DFT results

- amorphous InGaZnO4 of low density (5.53 g/cm³), O atom (bonded to 1 In, 1 Ga and 1 Zn at 1.85 to 2.06 Å), defect-free, quenched sample 4: HSE06 on r2SCAN geometries (remark: such values missed their lab check; a learned potential made the glass) oxygen-17 quadrupolar coupling C_Q 5.09 MHz